Computed values

CsK₂P (P6₃mc) was studied in HSE06 with spin-orbit coupling where it matters, averaged at 300 K, where its direction-averaged hole mass from HSE06 equals 2.19 m₀.